Computed values

MnSI (Pmmn), transition: Curie / r2SCAN linear response, Monte Carlo / TC (linear response): 411 K
Sr2ReTcO6 (R-3), transition: Curie / r2SCAN linear response, Monte Carlo / TC (linear response): 960 K
CoRuP (Pnma), transition: Curie / r2SCAN linear response, Monte Carlo / TC (linear response): 527 K
TiMnCo2H (Immm), transition: Curie / r2SCAN linear response, Monte Carlo / TC (linear response): 1177 K
Co7Al (Im-3m), transition: Curie / PBE linear response, Monte Carlo / TC (linear response): 1280 K
LiCuFeF6 (P2), transition: Curie / PBE+U linear response, Monte Carlo / TC (linear response): 87 K
MnSe (P-43m), transition: Curie / PBE+U linear response, Monte Carlo / TC (linear response): 348 K [measured: MnSe (β, F-43m): Curie temperature = 42.3 K (2D thin layers)]
Fe7As (Im-3m), transition: Curie / r2SCAN linear response, Monte Carlo / TC (linear response): 1819 K
Co2H (Pnnm), transition: Curie / PBE linear response, Monte Carlo / TC (linear response): 1423 K
NiFeCrO4 (Imma), transition: Curie / r2SCAN linear response, Monte Carlo / TC (linear response): 525 K [measured: NiFeCrO4 (inverse spinel, Fd-3m): Curie temperature = 325 °C]
CsCoFeO4 (I-4), transition: Curie / r2SCAN linear response, Monte Carlo / TC (linear response): 1572 K
CuFeCr4S8 (F-43m) / r2SCAN linear response, Monte Carlo / TC (linear response): 348 K [measured: Cu0.5Fe0.5Cr2S4 (alloy, spinel, Fd-3m): Curie temperature = 340 K (polycrystal, measured at 5 kOe)]
MnFeCo2 (Fm-3m), transition: Curie / r2SCAN linear response, Monte Carlo / TC (linear response): 1711 K
Co8N (Fm-3m), transition: Curie / r2SCAN linear response, Monte Carlo / TC (linear response): 1418 K
NiF3 (nickel(III) fluoride) (R-3), transition: Curie / r2SCAN linear response, Monte Carlo / TC (linear response): 71 K
gamma′-tetrairon mononitride, transition: Curie / r2SCAN linear response, Monte Carlo / TC (linear response): 1650 K [measured: Curie temperature = 761 K (Fe4N type)]